{"compound": "tetragonal RhTaO4", "space_group": "No. 113", "method": "r2SCAN", "ΔE_f [eV/atom]": -2.17}
{"compound": "orthorhombic Rb2LuScO4", "space_group": "No. 51", "method": "r2SCAN+rVV10", "ΔE_f [eV/atom]": -3.00}
{"compound": "tetragonal Zn3WO6", "space_group": "No. 113", "method": "r2SCAN+rVV10", "ΔE_f [eV/atom]": -1.91}
{"compound": "MgZnPN3", "space_group": "Cc", "method": "HSE06", "ΔE_f [eV/atom]": -0.74}
{"compound": "C40 TaGe2", "space_group": "P6422", "method": "r2SCAN", "ΔE_f [eV/atom]": -0.20}
{"compound": "Ni2GeSi3", "space_group": "R-3m", "method": "r2SCAN", "ΔE_f [eV/atom]": -0.28}
{"compound": "monoclinic Ga5O6", "space_group": "No. 12", "system": "no spin", "method": "r2SCAN", "ΔE_f [eV/atom]": -1.80}
{"compound": "cubic Mn8Co15AuSn8", "space_group": "No. 216", "method": "r2SCAN", "ΔE_f [eV/atom]": -0.13}
{"compound": "Na4Mg2SiAs4", "space_group": "I-42m", "method": "r2SCAN", "ΔE_f [eV/atom]": -0.60}
{"compound": "HgZn6Ge7F42", "space_group": "R-3", "method": "r2SCAN", "ΔE_f [eV/atom]": -2.59}
{"compound": "GdTaO4", "space_group": "C2/c", "method": "r2SCAN", "ΔE_f [eV/atom]": -3.52}
{"compound": "NdTa3O9", "space_group": "Pmc21", "system": "no spin", "method": "r2SCAN", "ΔE_f [eV/atom]": -3.28}